Computed values

compound; symmetry; system; theory; remark; energy of formation [eV]
LiHS; Pmc21; V_H[0] (site 2 of 2), 24-atom cell, from the pure elements; DFT (PBEsol); -; 1.70
Ge3Si4; Cm; Si_Ge[0] (site 3 of 6), 42-atom cell, Si-rich; r2SCAN meta-GGA; doubtful: it includes the strain energy of another functional's geometry; 0.01
Si2CN4; Aea2; H_i[0], 28-atom cell, from the pure elements; DFT (PBE); -; 2.71
Ge3Si; P3m1; Ge_i[0], 32-atom cell, Ge-rich; PET-MAD-S 1.6 (machine-learned potential); doubtful: the cell, or its vacuum, may be too small for this result; 3.82